Calculated properties

## Bi₂GaSbTe₆, free-standing 2D crystal
AM05 results
VBM depth below vacuum: 4.9 eV

## BaSrF4 (space group R-3m), (11-20) surface, 8.6 Å film
revPBE results
remark: doubtful: it includes the strain energy of another functional's geometry
γ_surf: 0.3 J/m^2

## zinc-blende CuCl (space group F-43m), (110) surface, 5.6 Å film
DFT-LDA results
VBM depth below vacuum: 5.6 eV

## SnSi₂Ge₃ (space group Cm)
GGA-PBEsol results
lattice parameter a: 13.42 Å
unit cell dimension b: 4.054 Å
length of lattice vector c: 5.736 Å
theoretical density: 4.615 g/cm³
average distance from each atom to its closest neighbor: 2.427 Å
lattice angle β of the conventional cell: 115.1 deg

## wurtzite indium(III) arsenide(101̄0), 7.4 Å thick film
GGA-PBEsol results
γ_surf: 0.5 J/m^2
measured: InAs (F-43m): surface energy 0.43 J/m² (single crystal, (110) face, indentation)

## ReMo₂S₆ (space group Cm), free-standing 2D crystal, layer number N = 1
DFT-LDA results
computed band-gap energy: 0.0 eV

## SnSi₂O₆ (space group C222)
GGA-PBEsol results
remark: doubtful
hole effective mass (harmonic mean over directions): 1.854 m_e

## AgSi₄ (space group Fmmm)
MACE-MPA-0 (machine-learned potential) results
remark: doubtful: it relaxed to a cell whose proportions differ from the given one's by over 8%
volume: 18 Å3/atom

## Ti₃ZrSi₈ (space group Cm)
PW91 results
electronic DOS in a window of about ±0.4 eV centered on the Fermi energy: 0.278 states/eV per atom

## PdNiSi (space group P-62m)
MACE-MPA-0 (machine-learned potential) results
heat of formation: -0.6 eV/atom

## Zr₂Au(001) (space group I4/mmm), 11.4 Å thick film
GGA-PBE results
remark: doubtful: it includes the strain energy of another functional's geometry
γ_surf: 2.1 J/m^2

## Na₄K₄O₂ICl₃ (space group Amm2)
MACE-MPA-0 (machine-learned potential) results
maximum phonon frequency at Γ (simulation cell): 426.7 cm⁻¹

## CsSb₂S₄ (space group P1̄)
PET-MAD-S 1.6+D3(BJ) (machine-learned potential) results
remark: doubtful: it relaxed to a cell whose proportions differ from the given one's by over 8%
heat of formation: -0.7 eV/atom

## AlInCdO₄(112̄0) (space group R3m), 8.3 Å thick film
GGA-PBE results
remark: doubtful: it includes the strain energy of another functional's geometry
γ_surf: 0.9 J/m^2

## AlWNbC (space group P6₃mc), neutral W-site vacancy (VW), supercell size: 32 atoms, reference: pure elements
r2SCAN meta-GGA results
energy of formation: 1.4 eV

## Al₄NiRu (space group R3̄m)
LDA (VWN) results
electronic DOS in a window of about ±0.4 eV centered on the Fermi energy: 0.493 states/eV per atom

## Ag2Cu2Al (space group R3m), (11-20) surface, 7.0 Å film
r2SCAN meta-GGA results
remark: doubtful: it includes the strain energy of another functional's geometry
γ_surf: 1.1 J/m^2

## AlInSc₂N₄(112̄0) (space group R3̄m), 4.7 Å thick film
PBE0 results
conduction band minimum below the vacuum level: 2.6 eV

## galena (lead(II) sulfide), Cl substituting for S (ClS), on 1 of 16 sublattice sites
GGA-PBE results
lattice parameter a: 6.025 Å
mean distance between the dopant and its 6 nearest neighbours: 3.138 Å
atomic volume change ΔΩ/Ω0: 0.847 %

## W₄Se₅Te₃ (space group P3m1), neutral Se antisite on the W site (SeW) (site 2 of 4), supercell size: 36 atoms, reference: pure elements
PET-OMAD-S+D3(BJ) (machine-learned potential) results
energy of formation: 3.2 eV

## Sn₃SSe₅ (space group Cm), free-standing 2D crystal, layer count 2
HSE06@PBE results
remark: doubtful
conduction band minimum below the vacuum level: 5.0 eV

## ScY₂NaS₄(010) (space group C2/m), 9.7 Å thick film
r2SCAN meta-GGA results
work function: 2.5 eV

## Al₂AsBi(112̄0) (space group R3m), 4.3 Å thick film
PET-OMat-S (machine-learned potential) results
γ_surf: 0.4 J/m^2

## Al₄Ga₂As₂PSb₃ (space group Pm)
GGA-PBEsol results
calculated Vickers hardness (empirical relation): 5.258 GPa
longitudinal wave speed cL in a polycrystal: 4.998 km/s
vt (polycrystal): 2.832 km/s
elastic Debye temperature θD: 319.4 K